First-principles data

formula; space group; theory; remark; formation energy [eV/atom]
triclinic AlPS3Se; P1; SevenNet-l3i5 (machine-learned potential); -; -0.5
tetragonal RuGe2; I4/mcm; r2SCAN; -; -0.1
hexagonal Ti4ZnInC2; P-6m2; SCAN; -; -0.7
tetragonal Ba3SrCl4Br4; I4mm; TPSS; doubtful: it includes the strain energy of another functional's geometry; -2.5
orthorhombic TaRuN2; Pmma; mBEEF; doubtful: it includes the strain energy of another functional's geometry; -0.3
hexagonal TaNbTe2; P-62m; MACE-MPA-0 (machine-learned potential); doubtful: it relaxed to a cell whose proportions differ from the given one's by over 8%; 0.0
hexagonal Ta4SnC2P; P-6m2; r2SCAN; -; -0.6
trigonal Mg3Zn2HgS6; P3m1; r2SCAN; -; -1.2